* CsCuF3 in P4/mbm, (100) surface, 9.7 Å film: LDA magnetic moment per atom 0.0 μB/atom